Calculated properties

At the HSE06 level, LuWN3 (R3c) shows a calculated direct gap E_g^dir of 2.62 eV.
According to r2SCAN+U, HgFe2OF5 (I-4m2) has a cell volume per atom of 16 Å³/atom.
At the HSE06 level, Na2MgAlF7 (Imma) shows a calculated direct gap E_g^dir of 9.28 eV.
At the r2SCAN level, vacancy-ordered double perovskite rubidium hexaiodostannate (P4/mnc) shows a formation energy from the elements of -1.0 eV/atom.